First-principles data

Task: estimate the LDA result for v_N^0 in Zr5N2 (space group P-1) (28-atom cell).
Answer: D(E) averaged from about 0.4 eV below to about 0.4 eV above E_F 0.789 states/eV per atom

Q: What does r²SCAN give for a MoTaZr2C4(11-20) slab (space group R3m) (8.0 Å film)?
A: The D(E) averaged from about 0.2 eV below to about 0.2 eV above E_F is 0.303 states/eV per atom.

Q: What does HSE06 give for Fe_Pt in PtCs2H4 (space group P4_2/mnm) (1 in 4)?
A: The computed maximum bandgap in the neighbourhood of the Fermi energy is 2.613 eV, the computed gap between the highest occupied and lowest unoccupied levels is 2.613 eV, the M_tot per cell is 2 Bohr magnetons and the maximum local spin moment is 2.049 Bohr magnetons.

Task: estimate the PBEsol result for NiSc5Mg4 (space group P4/mmm).
Answer: magnetic moment per atom 0.0 μB per atom

Task: estimate the PBEsol result for Ge_Ga (next to 3 As and 1 P) in Ga8PAs7 (space group I-42m) (1 in 16) (remark: doubtful).
Answer: substitution energy 1.2 eV

Q: What does HSEsol give for a SnGa3Pd(010) slab (space group P2_1/m) (5.8 Å film)?
A: The work function φ is 4.5 eV.

Task: estimate the HSE06 result for a Si3Ge2Sn(100) slab (space group I-4m2) (6.0 Å film, hydrogen-capped).
Answer: computed E_g (direct) 1.554 eV and surface energy referenced to the bulk and molecular H2 0.187 J/m²

Q: What does BLYP give for a neutral Ru-on-Si antisite in Hf2RuSi2 (space group P4/mbm) (30-atom cell)?
A: The D(E) averaged from about 0.4 eV below to about 0.4 eV above E_F is 0.481 states/eV per atom.

Task: estimate the HSE06 result for Al6GaP6As (space group R3m).
Answer: computed maximum bandgap in the neighbourhood of the Fermi energy 2.030 eV and computed gap between the highest occupied and lowest unoccupied levels 2.030 eV

Task: estimate the LDA result for a Mo2TaSi6(001) slab (space group C2/m) (9.0 Å film).
Answer: computed energy gap 0.0 eV

Q: What does HSE06 give for Co_Si in eta-Fe5Si3 (1 in 12) (remark: doubtful: the cells may differ in a second way, such as a distortion that only some of them made, so their differences needn't come from the stated change)?
A: The substitution energy is -0.1 eV.

Q: What does PBEsol give for HgCd2S3 (space group Imm2)?
A: The volume is 25 Å³/atom.